Task: estimate the HSE12s result for neutral interstitial Ba (Baᵢ) in BaCrP₂O₇ (P1̄, No. 2) (supercell size: 44 atoms).
Answer: calculated maximum bandgap in the neighbourhood of the Fermi energy 2.551 eV, calculated electronic gap between occupied and empty levels 2.551 eV, net magnetic moment of the simulation cell (spin only) 18 μ_B and maximum local spin moment 4.045 μ_B

Q: What does DFT-HSE06 give for AuSbTe (C2/m) (remark: doubtful: it relaxed to a cell whose proportions differ from the given one's by over 8%)?
A: The calculated energy gap is 0.00 eV.

Task: estimate the r2SCAN+rVV10 result for HfZrFe₂Cu (Cc, No. 9).
Answer: atomic volume 15.1 Å³/atom

Q: What does DFT (LDA) give for V₂WSi₂(100) surface (P4/mbm, No. 127) (9.7 Å thick film) (remark: doubtful: it includes the strain energy of another functional's geometry)?
A: The surface energy is 2.83 J/m2.